Calculated properties

When orthorhombic Ir2RhZr3 [Immm, no. 71] is calculated with r2SCAN meta-GGA, the computed band gap is 0.00 eV.
When monoclinic ordered CsI0.6Br0.4 [C2/m, no. 12] is calculated with HSE06 hybrid DFT, the computed band gap is 4.96 eV.
We ran r2SCAN meta-GGA on orthorhombic ZnCu2Mg8 [Immm, no. 71] and found that its computed band gap is 0.00 eV.
We ran r2SCAN meta-GGA on orthorhombic IrCoWV [Pmmm, no. 47] and found that its computed band gap is 0.00 eV.